Simulation summary

r2SCAN meta-GGA gives the recoil ejection of HfCl3 from the surface of initially bare monoclinic HfO2(-111), then modified (O replaced by 2 Cl: 5.3 per nm²) (kick along the outward normal to the group HfCl3 as a whole, which has 3 Hf-Cl bonds to the surface and whose Hf lies 1.59 Å below the highest atom, 1.31 nm² cell at 0 K) (remark: not checked against measurements) an E_removal (neutral HfCl3 to infinite separation, unrelaxed) of 6.36 eV.

HSE06 on r²SCAN geometries predicts that the recoil ejection of H from the surface of Si(111) surface capped with one H per outermost atom and then modified by adding HCl at an areal density of 3.5 nm⁻² (H atom 0.20 Å below the topmost atom, with 1 H-Si bond to the surface, recoil along the outward surface normal, 1.15 nm² cell, 0 K) (remark: the same calculation in r2SCAN missed its lab check on differences between elements' cohesive energies) has a rigid dissociation energy for loss of neutral H (no atoms relaxed) of 3.81 eV.

r²SCAN+rVV10 on r²SCAN geometries predicts that the recoil ejection of Al from the surface of clean Al(111) surface after addition of 10.9 O/nm² (kick along the outward normal to Al, 9 Al-Al and 3 Al-O bonds to the surface, 0.68 Å below the highest atom, 0.83 nm² cell at 0 K) (remark: the same calculation in r2SCAN missed its lab check on differences between elements' cohesive energies) has a rigid dissociation energy for loss of neutral Al (no atoms relaxed) of 8.22 eV.